Calculated properties

With r2SCAN, we obtain for kurgantaite SrCaB5O9Cl·H2O (remark: signs depend on the cell's orientation) an EO coefficient r52 of -0.24 pm/V, an EO coefficient r61 of -0.22 pm/V, an EO coefficient r63 of -0.16 pm/V, an EO coefficient r43 of 0.09 pm/V, an EO coefficient r11 of 0.07 pm/V and an EO coefficient r22 of 0.02 pm/V.

With r2SCAN and r2SCAN+rVV10, we obtain for Au2(SeO3)2(SeO4) (Cmc21) (remark: signs depend on the cell's orientation) an EO coefficient r33 of 1.84 pm/V, an EO coefficient r13 of -1.02 pm/V, an EO coefficient r23 of 0.58 pm/V, an EO coefficient r42 of 0.16 pm/V and an EO coefficient r51 of -0.10 pm/V.

With r2SCAN, we obtain for half-Heusler RuTeZr (remark: signs depend on the cell's orientation) an EO coefficient r41 of -0.95 pm/V.

With r2SCAN, we obtain for ordered K0.5Li0.5NH2SO3 (P21, #4) (remark: signs depend on the cell's orientation) an EO coefficient r41 of 0.17 pm/V and an EO coefficient r32 of 0.10 pm/V.